Simulation summary

fluorinated monoclinic HfO2(-111) at a coverage of 18.3 F nm⁻², one impact of a neutral 25 eV Xe atom, incident along the normal, aimed at a point 0.1 Å from the highest Hf atom, on a line that passes 0.54 Å from F 1.8 Å above the top and 0.10 Å from Hf at the top, slab at 0 K, depths below the host's highest atom, negative above it by r2SCAN molecular dynamics (remark: one trajectory, not a mean) => instantaneous separation r between the projectile and its nearest neighbour at 77.2 fs 2.18 Å, instantaneous separation r between the projectile and its nearest neighbour at 104.1 fs 2.56 Å, instantaneous separation r between the projectile and its nearest neighbour at 144.9 fs 2.39 Å, instantaneous separation r between the projectile and its nearest neighbour at 186.9 fs 3.18 Å, instantaneous separation r between the projectile and its nearest neighbour at 228 fs 3.29 Å, instantaneous separation r between the projectile and its nearest neighbour at 270 fs 3.50 Å
Si(100)-2×1 fully covered by Cl-Si-Si-Cl dimers, one impact of a neutral 50 eV Ar atom, incident at 55° from the normal, on a line that passes 0.91 Å from Cl 1.9 Å above the top and 1.65 Å from Si 1.2 Å below the top, slab at 0 K, depths below the host's highest atom, negative above it by r2SCAN molecular dynamics (remark: one trajectory, not a mean) => instantaneous separation r between the projectile and its nearest neighbour at 25.9 fs 2.50 Å, instantaneous separation r between the projectile and its nearest neighbour at 30.2 fs 1.94 Å, instantaneous separation r between the projectile and its nearest neighbour at 37 fs 1.51 Å, instantaneous separation r between the projectile and its nearest neighbour at 70.9 fs 2.07 Å, instantaneous separation r between the projectile and its nearest neighbour at 131.6 fs 2.61 Å, instantaneous separation r between the projectile and its nearest neighbour at 210.2 fs 2.89 Å